Relaxed structures from a DFT study of one O atom on free-standing monolayer h-BN with a 21.8° tilt boundary of pentagons and heptagons, with B-B bonds; the relaxed defect's two sides differ

They can include metastable forms, forms that only their symmetry keeps from distorting, and reference structures, such as a clean host or a free molecule. Many lattices were held, and may come from another functional. Learned potentials proposed many of the starting structures, and made any amorphous part.

A sheet (48 B, 48 N and 1 O atoms), relaxed in r2SCAN+rVV10:
97
Lattice="13.2462 0 0 0 19.3225 0 0 0 14" pbc="T T F"
N 3.391 9.662 5.309
N 10.011 9.662 5.319
B 4.253 8.553 5.437
B 10.874 8.553 5.439
B 4.253 10.771 5.442
B 10.874 10.771 5.447
N 5.626 8.946 5.493
N 12.248 8.946 5.483
N 5.626 10.377 5.496
N 12.248 10.377 5.487
B 1.996 9.662 5.564
B 8.618 9.661 5.584
N 3.762 7.259 5.656
N 10.384 7.26 5.664
B 0.019 7.974 5.705
B 6.642 7.973 5.721
N 1.429 8.295 5.714
N 8.051 8.296 5.735
N 1.429 11.028 5.718
N 8.051 11.025 5.745
B 0.019 11.349 5.712
B 6.642 11.348 5.731
N 3.763 12.064 5.664
N 10.383 12.061 5.683
B 2.337 7.131 5.803
B 8.958 7.133 5.821
B 2.337 12.193 5.809
B 8.959 12.188 5.84
B 4.736 6.245 5.93
B 11.358 6.247 5.938
N 6.148 6.593 5.906
N 12.771 6.595 5.897
N 6.148 12.728 5.922
N 12.771 12.727 5.909
B 4.736 13.076 5.942
B 11.358 13.074 5.957
B 0.456 5.519 6.142
N 1.869 5.792 6.084
N 8.489 5.796 6.104
N 1.869 13.531 6.09
N 8.49 13.523 6.13
N 4.255 4.926 6.249
B 7.077 5.517 6.156
B 0.456 13.803 6.151
B 7.077 13.803 6.179
B 2.821 4.724 6.336
N 10.878 4.932 6.275
N 4.256 14.396 6.261
N 10.878 14.387 6.3
B 2.822 14.6 6.341
N 6.608 4.173 6.449
B 9.442 4.729 6.351
B 9.443 14.59 6.379
B 5.201 3.861 6.505
B 11.829 3.873 6.543
N 13.234 4.182 6.451
N 6.609 15.146 6.471
N 13.234 15.142 6.458
B 5.202 15.461 6.519
B 11.829 15.449 6.56
N 2.346 3.424 6.736
N 8.964 3.424 6.722
N 2.347 15.901 6.736
N 8.964 15.895 6.748
N 4.735 2.524 6.829
B 0.922 3.15 6.808
B 7.542 3.125 6.764
B 0.922 16.175 6.808
B 7.542 16.195 6.787
N 4.735 16.798 6.836
N 11.37 2.542 6.894
N 11.37 16.779 6.91
B 9.939 2.41 7.047
B 5.644 1.393 7.061
N 7.056 1.779 7.091
B 3.316 2.4 7.058
B 3.317 16.924 7.059
B 9.94 16.912 7.067
N 7.056 17.543 7.106
B 5.645 17.929 7.068
N 5.082 0.001 7.245
B 12.285 1.419 7.18
B 12.285 17.905 7.184
N 11.738 0.001 7.296
N 0.442 1.851 7.272
N 0.442 17.474 7.27
B 8.054 0.83 7.448
B 10.29 0.001 7.487
N 9.454 1.179 7.52
N 9.454 18.146 7.532
B 8.055 18.495 7.457
B 3.65 0.001 7.578
N 2.851 1.207 7.667
N 2.851 18.118 7.666
B 1.438 1.062 7.924
B 1.438 18.263 7.922
O 1.012 0 8.691

A sheet (48 B, 48 N and 1 O atoms), relaxed in r2SCAN+rVV10:
97
Lattice="13.2462 0 0 0 19.3225 0 0 0 14" pbc="T T F"
N 10.016 9.663 5.997
O 0.965 19.318 5.963
N 3.381 9.663 6.05
B 4.249 8.56 6.211
B 10.88 8.559 6.175
N 5.626 8.948 6.226
N 12.254 8.949 6.239
N 5.625 10.377 6.229
N 12.254 10.376 6.241
B 4.248 10.764 6.216
B 10.88 10.766 6.177
B 8.629 9.662 6.318
B 2.003 9.662 6.402
N 10.387 7.286 6.48
B 6.644 8 6.524
N 8.055 8.316 6.516
N 8.055 11.008 6.519
B 6.644 11.324 6.53
N 10.387 12.038 6.485
B 8.963 7.166 6.647
N 3.759 7.297 6.555
B 0.019 8.01 6.587
N 1.428 8.326 6.616
N 1.428 10.997 6.621
B 0.019 11.313 6.591
N 3.759 12.026 6.565
B 1.418 1.035 6.741
B 8.963 12.158 6.653
B 1.418 18.283 6.747
N 6.149 6.643 6.8
B 2.34 7.186 6.769
B 2.34 12.137 6.778
N 6.149 12.68 6.81
B 4.738 6.309 6.883
B 11.359 6.305 6.85
N 12.769 6.657 6.857
N 12.769 12.666 6.865
B 4.738 13.014 6.894
B 11.359 13.018 6.858
N 2.834 1.177 6.976
N 8.491 5.85 6.989
N 8.491 13.473 6.997
N 2.834 18.144 6.983
B 3.647 -0.001 7.089
B 7.081 5.577 7.065
B 7.081 13.746 7.074
B 9.442 4.788 7.234
N 10.876 5.001 7.204
B 0.456 5.612 7.185
N 1.87 5.886 7.157
N 1.87 13.437 7.168
B 0.456 13.71 7.196
N 10.876 14.322 7.214
B 9.441 14.534 7.243
B 2.826 4.816 7.345
N 4.26 5.014 7.274
N 4.26 14.309 7.286
N 5.082 0 7.443
N 0.438 1.831 7.388
B 3.318 2.426 7.389
B 5.208 3.932 7.424
B 11.831 3.939 7.422
N 6.612 4.24 7.361
B 2.825 14.506 7.357
N 6.611 15.082 7.371
B 5.208 15.391 7.435
B 11.83 15.383 7.434
B 3.317 16.896 7.4
N 0.438 17.489 7.397
B 12.281 1.418 7.535
N 4.742 2.566 7.54
B 0.921 3.199 7.509
B 7.542 3.164 7.546
N 2.345 3.482 7.525
N 8.963 3.471 7.532
N 13.229 4.276 7.458
N 13.229 15.045 7.472
N 2.344 15.841 7.538
N 8.963 15.852 7.542
B 0.921 16.123 7.521
N 4.742 16.756 7.549
B 12.281 17.903 7.541
B 5.644 1.405 7.565
N 11.375 2.576 7.588
B 7.542 16.158 7.555
N 11.374 16.746 7.598
B 5.644 17.917 7.57
N 11.739 0 7.661
N 7.053 1.792 7.703
B 9.945 2.436 7.727
B 9.945 16.886 7.736
N 7.053 17.531 7.709
B 10.299 0 7.945
B 8.059 0.824 7.956
N 9.459 1.165 8.032
N 9.459 18.159 8.037
B 8.059 18.499 7.959
